{"formula": "β-Si3N4(0001) with surface densities of 6.0 nm⁻² for NH2 and 6.0 nm⁻² for NH", "case": "band of the antisymmetric C-H stretch of CH3 bonded to N (one mode per cell) at the reacting site after the step N-Hf(NH2)(NEtMe)2* + NH3 → N-Hf(NH2)2(NEtMe)* + HNEtMe (earlier: Hf(NEtMe)4 binds at N-H and loses NEtMe as HNEtMe, then NH3 replaces the grafted group's NEtMe with NH2, releasing HNEtMe), 1.5 nm² per periodic cell", "xc": "rev-vdW-DF2", "remark": "the product may have lower forms", "mean length of the stretching bonds [Å]": 1.102}
{"formula": "hydroxyl-covered monoclinic HfO2(001) with 7.6 bridged OH groups per nm²", "case": "band of the Hf-O stretch of O bonded to Hf and Mo (mixed with the antisymmetric Hf-O stretch of OH bonded to two Hf; one mode per cell) at the reacting site after the step O-H* + MoO2Cl2 → O-MoO2Cl* + HCl, 1.1 nm² per periodic cell", "xc": "PBEsol", "remark": "the product may have lower forms", "mean length of the stretching bonds [Å]": 2.266}
{"formula": "hydroxylated α-cristobalite SiO2(101) (single silanols, 4.9 OH/nm²)", "case": "band of the Si-O stretch of OH bonded to Si (mixed with the motion of the slab's own bonds; the higher in wavenumber of 2 such; 2 modes per cell) at the reacting site after the step O-H* + HfCl4 → O-HfCl3* + HCl, 1.6 nm² per periodic cell", "xc": "PBEsol", "remark": "the product may have lower forms", "mean length of the stretching bonds [Å]": 1.623}
{"formula": "pristine Rh(111)", "case": "band of the C-H stretch of CH3 bonded to two Rh (the lower in wavenumber of 2 such; one mode per cell) at the reacting site after the step AlMe3 → AlMe2* + Me*, 1.0 nm² per periodic cell", "xc": "rev-vdW-DF2", "remark": "the product may have lower forms", "mean length of the stretching bonds [Å]": 1.168}
{"formula": "hydroxylated α-Al2O3(0001) with a bridging OH density of 15.3 nm⁻²", "case": "band of the O-H stretch of OH bonded to Hf (3 modes per cell) at the reacting site before the step O-H* + O-Hf(OH)3* → (O)2Hf(OH)2* + H2O (earlier: HfCl4 binds at O-H and loses Cl as HCl, then H2O replaces the grafted group's Cl with OH, releasing HCl (three times)), 1.4 nm² per periodic cell", "xc": "r2SCAN+rVV10", "mean length of the stretching bonds [Å]": 0.959, "Cartesian force constant between the bond's two atoms (along the bond) [eV/Å²]": 51.3}
{"formula": "OH-functionalized Si(111) surface with one group bonded to each top-layer Si", "case": "band of the O-H stretch of hydrogen-bonded OH bonded to Si (one mode per cell) at the reacting site after the step O-H* + HfCl4 → O-HfCl3* + HCl, 1.2 nm² per periodic cell", "xc": "PBEsol", "remark": "an idealized termination; the product may have lower forms", "mean length of the stretching bonds [Å]": 0.990}
{"formula": "pristine Ru(0001)", "case": "band of the symmetric C-H stretch of CH3 bonded to N (one mode per cell) at the reacting site after the step NMe2* → NMe* + CH3* (earlier: NMe2 is adsorbed alone), 1.0 nm² per periodic cell", "xc": "rev-vdW-DF2", "remark": "the product may have lower forms", "mean length of the stretching bonds [Å]": 1.104}
{"formula": "pristine Mo(110)", "case": "band of the symmetric C-H stretch of CH3 bonded to C (2 modes per cell) at the reacting site after the step Ru(dmbd)(CO)3 → Ru(dmbd)(CO)2* + CO* (dmbd = 2,3-dimethylbutadiene), 1.1 nm² per periodic cell", "xc": "rev-vdW-DF2", "remark": "the product may have lower forms", "mean length of the stretching bonds [Å]": 1.104}